{"formula": "the aqueous cleavage of the Si-N bond of Si(NH2)3-NHSiH3 (a cluster model of silicon nitride) by water (helped by H3PO4)", "case": "3 further explicit waters, etchant at 1 mol/L, associative path", "xc": "ωB97M-V/C-PCM//B3LYP-D4", "remark": "this method missed its lab check; the change with temperature is unreliable; probably overstates the barrier, as another protonated group would leave first; ωB97M-V's Si-N barriers are far below those from measured etch rates", "log10 of the per-bond transition state theory rate in s⁻¹ at 80 °C in 1 M etchant": 1.9, "log10 of the per-bond transition state theory rate in s⁻¹ at 160 °C in 1 M etchant": 3.8}
{"formula": "InGaZnO4 (space group R3m) doped with 1.4×10²¹ cm⁻³ Sn on 11.1% of the In sites", "case": "crystalline, separate Ga and Zn layers, periodic dopants (q = 0), undoped r2SCAN cell, w/o SOC", "xc": "DFT (r2SCAN)", "remark": "the same calculation in HSE06 missed its lab check", "computed Eg(charged) − Eg(neutral) for the undoped host with as many extra electrons in jellium [eV]": -0.002, "optical band gap widening (undoped host, same electron concentration, jellium background) [eV]": 1.355, "optical mass m_opt with the donors replaced by host atoms and jellium at the same free-electron count [m_0]": 0.465, "bare plasma frequency ωp of the dopant-free host with equally many electrons in jellium [eV]": 2.01}
{"formula": "Sm-doped tetragonal (P42/nmc) ZrO2 with Sm on 18.8% of cation sites and compensating vacancies on 4.69% of O sites", "case": "0 GPa, Zr26Sm6O61 quasirandom supercell, single configuration", "xc": "r²SCAN+rVV10", "remark": "this method missed its lab check; the polar phase is strongly distorted; the tetragonal cell is distorted, and is tetragonal only on average; nearer to cubic than to tetragonal", "energy referenced to the polar Pca21 structure [meV per formula unit]": -56.9}
{"formula": "β-gallium oxide", "case": "Zn_{Ga}, 1 × 10²⁰ cm⁻³ defects of charge -1 on tetrahedral gallium sites, RTA solution at 300 K, scattering by free electrons and holes ignored", "xc": "r²SCAN + T-matrix and Boltzmann transport", "remark": "this method missed its lab check on dopants that give free carriers; the defect's scattering is probably a little low", "frequency below which phonons carry 50% of the heat [THz]": 2.2, "mean free path below which phonons carry 50% of the heat [nm]": 83}
{"formula": "pseudomorphic Re film on Os(0001)", "xc": "r²SCAN+rVV10", "remark": "this method missed its lab check on wetting", "incremental formation energy per atom of layer 1 vs. unstrained bulk metal (negative values indicate wetting) [eV]": -0.15, "film growth energy per atom for monolayer 2, referenced to the relaxed bulk metal [eV]": -0.06, "film growth energy per atom for monolayer 3, referenced to the relaxed bulk metal [eV]": -0.07, "surface energy change Δγ at 1 ML, with the film metal referenced to its bulk [J/m2]": -0.37, "cohesive energy per atom of the first monolayer on the substrate, including film–substrate bonding, vs. free atoms (positive = bound) [eV]": 8.11, "energy change per atom on swapping the first monolayer with the substrate's outermost layer [eV]": -0.26}
{"formula": "monoclinic hafnium oxide", "case": "Co_{i}, total magnetic moment 0 μB for q = -1 and 1 μB for q = -2", "xc": "hybrid DFT (HSE06)", "remark": "a lower electronic state was found; one charge is never the lowest (negative U); such energies were too low in their lab check", "E_abs for electron photoemission to the conduction band from q = -2 (vertical) [eV]": 3.34}
{"formula": "monoclinic (P21/c) ZrO2 with Al on 6.25% of the cation sites and W on 3.12% of the cation sites", "case": "stress-free, one quasi-random Zr29Al2WO64 cell", "xc": "DFT-LDA", "remark": "not checked against measurements", "smallest pseudocubic lattice constant [Å]": 5.060, "intermediate pseudo-cubic cell parameter [Å]": 5.130, "longest pseudocubic lattice parameter [Å]": 5.248}
{"formula": "rhombohedral vanadium(III) fluoride", "sg": "R-3c, rhombohedral", "xc": "rev-vdW-DF2", "remark": "open d shells are described poorly without a U", "nearest-neighbor F-F distance [Å]": 2.727, "nearest F–V separation [Å]": 1.937}
{"formula": "amorphous indium gallium zinc oxide with an atomic ratio of In:Ga:Zn = 2:2:1", "case": "In atom (bonded to 5 O at 2.04 to 2.35 Å), sample 6, generated by quenching, no defect introduced", "xc": "LAK on r²SCAN geometries", "remark": "such values missed their lab check, which had only other elements; a learned potential made the glass", "C_Q (e²qQ/h) of ¹¹⁵In [MHz]": -335}
{"formula": "wurtzite zinc oxide", "sg": "P6_3mc, hexagonal", "case": "Sn_{Zn}, charge +1, spin 1/2, about C3v symmetry, nucleus: Zn with 4 O at 1.95 to 2.04 Å, 3.31 Å from the atom with the most spin, mean of 3 alike", "xc": "r²SCAN on HSE06 geometries", "remark": "probably depends on the cell's size", "⁶⁷Zn quadrupolar coupling constant CQ [MHz]": 14.7, "local spin population from Voronoi analysis [electrons]": 0.009}
{"formula": "otherwise Cl-covered Ge(001)-2×1", "case": "reaction SiH3CH3(g) → SiH2CH3* + H* (dissociative adsorption) at the two atoms of one dimer (bare Ge and bare Ge), 2.56 nm² cell", "xc": "transition-state theory on RPBE//r²SCAN+rVV10", "remark": "r2SCAN+rVV10 missed its lab check on barriers", "log10 r (r in s⁻¹ per free site), from the gas phase at 1 Torr and 300 °C": -4.2, "log10 r (r in s⁻¹ per free site), from the gas phase at 1 Torr and 400 °C": -3.3, "log10 r (r in s⁻¹ per free site), from the gas phase at 1 Torr and 500 °C": -2.6}
{"formula": "bixbyite indium oxide", "case": "Sb_{In}, substitutional site 8a, coordination number 6 with O ligands, mean bond length at the site 2.18 Å", "xc": "DD-RSH-CAM + a hydrogenic model with r²SCAN's band mass", "remark": "the host's gap may be too wide", "(2+/+) double donor level above the valence band [eV]": 3.58, "(2+/+) double donor level below the conduction band [eV]": 0.10, "(+/0) donor level above the valence band [eV]": 3.65, "(+/0) donor level below the conduction band [eV]": 0.03}
{"formula": "diamond cubic silicon", "case": "Te_{Si}, +1 charge state with 1 unpaired e⁻, excluding scattering by free carriers", "xc": "HSE06 (partly with r²SCAN force constants) + T-matrix and Boltzmann transport", "remark": "the same calculation in r2SCAN missed its lab check on dopants that give free carriers; leaves out scattering by the defect's spin or reorientation; rough, as it's largely extrapolated to long waves; from a small supercell, whose images affect the defect strongly", "lattice part of the thermal conductivity at 300 K with 1 × 10²¹ defects per cm³ [W m⁻¹ K⁻¹]": 20.9}
{"formula": "5-layer WSe2 with AbA BcB AbA BcB AbA stacking", "case": "stacking notation starts at the bottom, capitals mark anions", "xc": "optB86b-vdW", "remark": "not checked against measurements", "cell parameter a (kept at the isolated-layer value) [Å]": 3.297, "interlayer binding energy Eb per interface [meV Å⁻²]": 24.83, "electrostatic potential offset between vacuum plateaus (top minus bottom) [mV]": 0.0, "OOP 2D polarization (positive when pointing up) [pC/m]": 0.000}
{"formula": "isolated neutral Se–Pb atom pair", "case": "lowest-energy state found, with respect to the isolated atoms", "xc": "scalar-relativistic Hartree-Fock", "remark": "not checked against measurements", "two-body interaction energy at 0.8 Å separation [eV]": 634.7, "two-body interaction energy at 0.9 Å separation [eV]": 391.5, "two-body interaction energy at 1 Å separation [eV]": 244.5}
{"formula": "the reaction CH3OH* → CH3O* + H* on Al-terminated θ-CuAl2(001)", "xc": "optB88-vdW//rev-vdW-DF2", "remark": "the same calculation in rev-vdW-DF2 missed its lab check", "energy barrier for the surface reaction from the adsorbed initial state [eV]": 0.30, "ETS relative to the gas-phase reactant [eV]": -0.53}